* K₂CdPb (#63): DFT-r2SCAN phonon free energy at 50 K 12 meV per atom, phonon free energy at 100 K 1 meV per atom, phonon free energy at 200 K -36 meV per atom, phonon free energy at 298 K -85 meV per atom, phonon free energy at 600 K -281 meV per atom, phonon free energy at 1000 K -600 meV per atom